DFT results

| Formula | System | Functional | Remark | Result |
|---|---|---|---|---|
| bare noncrystalline HfO2 | reaction Ru(tmm)(CO)3 → Ru(tmm)(CO)2* + CO (Ru(tmm)(CO)3 = tricarbonyl(trimethylenemethane)ruthenium), in-plane cell area 1.19 nm² | ωB97M-V//r2SCAN+rVV10 | r2SCAN+rVV10 missed its lab check on barriers; one patch of a glass that a learned potential made | ETS relative to the separated reactants 0.15 eV |
| bare TiN(100) | H2 adsorbed on a full inhibitor layer of benzotriazole (bound by benzotriazole → C6H4N3* + ½ H2; 5.0 per nm²), 1.78 nm² cell | r2SCAN+rVV10 | this method missed its lab check on layers' densities and losses | adsorption energy of the intact molecule, negative when bound -0.17 eV |
| O-precovered W(110) (θ = 0.5 ML, threefold hollows, 2×1 structure) | reaction Ru(EtCp)2 → C14H17Ru* + H* (by C-H scission, on the surface's metal atoms; Ru(EtCp)2 = bis(ethylcyclopentadienyl)ruthenium) at a full inhibitor layer of (dimethylamino)trimethylsilane (bound by SiMe3(NMe2) → SiC3H9* + C2H6N*; 1.2 per nm²), 1.70 nm² periodic slab, gas held at 10 Pa | transition-state theory on r2SCAN+rVV10 | not checked against measurements; with estimated vibrations | Arrhenius Ea of the reaction from the adsorbed state at 250 °C 1.30 eV; log10(A / s⁻¹) for the reaction from the adsorbed state at 250 °C 13.5; log10 of the rate constant from the adsorbed state in s⁻¹ at 250 °C 0.9; log10(k_rev/s⁻¹) at 250 °C 5.6; log10 of the reaction probability at 250 °C -7.9 |
| bare Cu(111) surface | reaction [C4H10O3P]* + HfI4 → I* + [C4H10O3P]HfI3* at a full inhibitor layer of butylphosphonic acid (bound by BuPO3H2 → PC4H10O3* + ½ H2; 5.4 per nm²), less one molecule per cell,, 1.48 nm² periodic slab, gas held at 10 Pa | transition-state theory on r2SCAN+rVV10 | not checked against measurements; a lower path may exist; from a constrained structure, not a true saddle; the reference layer relaxed to a lower form; the top may be a constrained point on the way into the layer; with estimated vibrations | common logarithm of the net per-site reaction rate in s⁻¹ at 150 °C, competition from other reactions ignored -20.8; common logarithm of the net per-site reaction rate in s⁻¹ at 250 °C, competition from other reactions ignored -17.0; common logarithm of the net per-site reaction rate in s⁻¹ at 350 °C, competition from other reactions ignored -14.5 |
| amorphous SiO2 with 4.1 OH nm⁻² after the reaction O-H* + WCl5 → O-WCl4* + HCl | reaction WCl4* + H2 → WHCl3* + HCl, in-plane cell area 1.45 nm² | r2SCAN+rVV10 | one patch of a glass that a learned potential made; the precursor's own reaction is doubtful; the slab has a lower form | final-state (FS) bond length of the new W–H bond 1.71 Å |
| bare Ru(0001) | reaction Hf(NEtMe)4 → Hf(NEtMe)3* + NEtMe* (Hf(NEtMe)4 = tetrakis(ethylmethylamido)hafnium) at a full inhibitor layer of pyridine (bound by pyridine → pyridine*; 2.5 per nm²), 1.57 nm² cell | r2SCAN+rVV10 | not checked against measurements; an unconfirmed saddle; the inhibitors move aside, over an unknown barrier | ΔE‡ (from the adsorbed state) 1.35 eV |